formula, case, method, remark, O-Zr distance of the newly formed bond in the product [Å]
β-ZrF4(100), "ligand transfer F* + CH3COOH → CH3COO* + HF, which hands CH3COO to a top Zr atom (originally bonded to 6 F), 1.54 nm² cell", r²SCAN+rVV10, the product has a lower form, 2.05